Simulation summary

At the r2SCAN+rVV10 level, Ge-site vanadium in ordered GeSe₀.₇₅S₀.₂₅ (P1̄) (chemically ordered alloy, 2i lattice site, coordination shell of 1 S and 2 Se with mean radius 2.53 Å) shows a Bader charge of the V atom (defect charge +1) of 1.31 e and a Bader charge of the V atom (defect charge 0) of 1.21 e.

According to HSE06, (V_O + H) near the interface of amorphous SiO₂ with overlying monoclinic HfO₂(001) (0.2 Å from interface 1 in m-HfO₂) (remark: one site in one model; the defect moves or rebonds away from this site; the passivant doesn't stay bonded at the defect; includes a wider rearrangement of the stack; its depth differs with its charge; not checked against measurements) has a passivation reaction energy (negative if exothermic) exchanging atoms with H2 molecules (Fermi level at mid-gap of monoclinic HfO2) of 0.00 eV.

According to r²SCAN, a silicon vacancy (V_Si) in the vicinity of the Si(001)-Si₄O₅N₂ interface (0.6 Å into the Si from interface 2, at a site bonded to 2 O + 2 Si) (remark: one site in one model; includes a wider rearrangement of the stack; the carrier is trapped on other atoms nearby; its rebonding leaves an atom further out short of a bond; the same calculation in HSE06 missed its lab check) has an effective correlation energy U (charge +1) of -0.55 eV.

At the harmonic transition-state theory on optB88-vdW//rev-vdW-DF2 level, the reaction Ti(CH3)Cl3* + H* → TiCl3* + CH4* on Al-terminated γ-TiAl(110) precovered with 8.8 H per nm² (in-plane cell area 1.37 nm²) (remark: the same calculation in rev-vdW-DF2 missed its lab check on clean surfaces' barriers; may be too fast, as any rise to the separated fragments isn't counted) shows a log10 of the forward rate constant in s⁻¹ (200 °C, per site at unit coverages) of 3.4, a log10 of the forward rate constant in s⁻¹ (300 °C, per site at unit coverages) of 5.2 and a log10 of the forward rate constant in s⁻¹ (400 °C, per site at unit coverages) of 6.5.